First-principles data

compound & symmetry & functional & result \\
\hline
CaIrCl6 & C2/m & r2SCAN+rVV10 & energy above the ground-state hull 62 meV/atom; E$_{coh}$ per atom 3.61 eV atom⁻¹; volumetric mass density 3.29 g/cm^3; E$_{form}$ (SOC) -1.420 eV atom⁻¹; cohesive energy per atom with spin-orbit coupling (SOC) 3.51 eV atom⁻¹ \\
triclinic C$_{15}$H$_{10}$Cl$_2$O & P-1 & r2SCAN+rVV10 & electron effective mass 4.90 m_0 \\